Task: estimate the rev-vdW-DF2 result for MoHCp2 adsorbed on Si-terminated Mo3Si(110).
Answer: Bader net charge Q_ads 0.20 e, adsorption-induced work function change at a coverage of one adsorbate per 2.03 nm² -1.13 eV and upper end of the adsorbate's harmonic vibrational spectrum 3161 cm⁻¹

Task: estimate the DFT-r2SCAN result for Pt substituting for Ir at the (110) antiphase boundary in IrAl [#221] (shift vector 1/2[1-11], laterally offset from the ideal fault structure).
Answer: Bader charge on Pt at the site closest to the fault plane -2.06 e, shortest interatomic distance from Pt at the site adjacent to the fault plane (closest site) 2.563 Å, Q_Bader(Pt), far from the fault -2.07 e, distance between Pt and its closest neighboring atom, far from the fault 2.614 Å and defect relaxation volume away from the fault, in the bulk-like region 2.0 Å³

Q: What does PBEsol (partly with r2SCAN force constants) + T-matrix and Boltzmann transport give for an Y dopant on a Hf site (Y_Hf) in monoclinic hafnia [#14] (charge state -1, free-carrier scattering neglected, defect concentration 1 × 10²⁰ cm⁻³, T = 300 K, RTA) (remark: the same calculation in r2SCAN missed its lab check on dopants that give free carriers; the defect's scattering is probably a little low; the host's anharmonic force constants fit less well than usual)?
A: The 50% accumulation frequency of the lattice thermal conductivity is 2.2 THz and the phonon mean free path at 50% cumulative thermal conductivity is 43 nm.

Q: What does rev-vdW-DF2 give for adsorbed SiBr₃I on Si-terminated tetragonal MoSi₂(112) (remark: an adsorbate has partly split)?
A: The ΔZPE_ads is -0.02 eV, the Bader net charge Q_ads is -1.02 e, the adsorption-induced work function change at a coverage of one adsorbate per 1.24 nm² is 0.79 eV and the upper end of the adsorbate's harmonic vibrational spectrum is 354 cm⁻¹.

Q: What does r2SCAN+rVV10 give for WCl₅ on 4H-SiC(0001) terminated by one OH group per surface Si atom (1.02 intact molecules per nm²) (remark: an idealized termination)?
A: The sum of the net atomic Bader charges over the adsorbate is 0.01 e, the adsorption-induced vacuum level shift is 0.12 eV and the adsorbate spin magnetic moment from Hirshfeld partitioning (absolute value) is 1.00 μB.

Q: What does DFT-PBEsol give for a P dopant on a Si site (P_Si) in C54 titanium disilicide [#70] (remark: not checked against measurements)?
A: The relaxation volume ΔV_rel is -1.8 Å³, the dE_f/dε for biaxial strain in the (001) plane, tension positive is 19 meV/% and the strain coefficient of the formation energy for uniaxial stress along [100], tension positive is 8 meV/%.

Q: What does RPBE//rev-vdW-DF2 give for cyclo[C(CH₂CH₃)CH₂CH₂CH₂CH₂CH]* + * → cyclo[C(CH₂CH₃)CH₂CH₂CH₂CHCH]* + H* over Mo(111) (remark: not checked against measurements)?
A: The surface reaction energy ΔE, each adsorbate in its own cell is -0.41 eV.

Task: estimate the RPBE ΔSCF on r2SCAN+rVV10 geometries result for a surface Ta atom (bonded to 5 N, and to O of the adsorbate; 0.7 Å below the adsorbate-free surface's top heavy atom; one of 2 alike) beside intact adsorbed Mo(CO)6 on uncovered, distorted (100) face of TaN in its cubic phase (at a coverage of 0.65/nm²) (remark: its lab check passed, but had no case like this; the thin slab distorts; the surface is metastable, as it has a lower form; the slab is probably too thin, so it may be 0.4 eV off).
Answer: E_B(Ta 4f7/2) − E_B(substrate Ta 4f7/2) 0.04 eV

Task: estimate the HSE06 on r2SCAN+rVV10 geometries result for the polar Pca2₁ phase of Hf₀.₅Zr₀.₅O₂ with 3.12 cat.% Co and compensating vacancies on 1.56% of O sites (stress-free, one Zr₁₆Hf₁₅CoO₆₃ SQS, homogeneous ferroelectric reversal, oxygen shifting across the cation planes via the Pbcm phase).
Answer: calculated energy band gap (at the transition state) 4.0 eV

Task: estimate the CCSD(T)//ωB97X-D3(BJ) result for the gas-phase dissociative electron attachment e⁻ + TeCl(OEt) → Te(OEt) + Cl⁻ (remark: not checked against measurements).
Answer: thermodynamic threshold energy at 0 K -0.78 eV

Q: What does DD-RSH-CAM give for a Mo dopant on a Ge site (Mo_Ge) in cristobalite-like germanium diselenide [#122]?
A: The most positive stable charge state is 1 e and the lowest stable charge state is -3 e.

Task: estimate the harmonic transition-state theory on optB88-vdW//rev-vdW-DF2 result for the reaction CH3F* → CH3* + F* on Al-terminated γ-TiAl(110) (remark: the same calculation in rev-vdW-DF2 missed its lab check on barriers; the program warned about an electronic state).
Answer: log₁₀ of the forward rate constant k_f (s⁻¹) at 200 °C 8.6, log₁₀ of the forward rate constant k_f (s⁻¹) at 300 °C 9.4, log₁₀ of the forward rate constant k_f (s⁻¹) at 400 °C 10.0, log10 of the reverse rate coefficient in s⁻¹ per surface site at 300 °C, for unit coverages of the reacting species -6.9 and log₁₀ of the surface reaction probability per collision from the gas phase at 300 °C -2.8

Q: What does ωB97X-D3(BJ) give for gaseous AlH2(NHtBu) (name: (tert-butylamido)dihydridoaluminium)?
A: The Hirshfeld charge on Al is 0.48 e, the stockholder (Hirshfeld) charge on each H atom attached solely to the central Al is -0.17 e and the Hirshfeld charge on the tert-butylamido ligand is -0.15 e.

Q: What does PBE0-D3(BJ)//ωB97X-D3(BJ) give for the gas-phase dissociative electron attachment e⁻ + Pt(C2H4)(CO)2 → Pt(C2H4)(CO)⁻ + CO (remark: not checked against measurements)?
A: The thermodynamic threshold energy at 0 K is 0.72 eV.

Task: estimate the binary-encounter-Bethe (BEB) theory on Hartree-Fock orbitals with an ωB97M-V threshold result for gaseous Mo(O)H2 (name: dihydridooxomolybdenum) (remark: not checked against measurements; Hartree-Fock's electronic state may differ from DFT's).
Answer: total electron ionization (EI) cross-section maximum 6.59 Å² and electron energy at the peak of the ionisation cross section 78 eV

Task: estimate the DFT-HSE06 result for an As dopant on a N site (As_N) in beta-silicon nitride (charge +1, spin 1/2, on the N site with 3 Si at a mean 1.73 Å, about C3h symmetry, nucleus: As with 3 Si at 2.18 Å, part of the defect and with the most spin) (remark: this charge is never the stable one).
Answer: ⁷⁵As NQCC 186 MHz, quadrupole asymmetry parameter 0.00, net spin within the atom's Voronoi cell 0.611 electrons, local s-channel spin population (PAW-sphere projection) 0.013 electrons, p-projected spin magnetization within the atom's PAW sphere 0.368 electrons and atomic d spin population ρ_d (PAW sphere) -0.002 electrons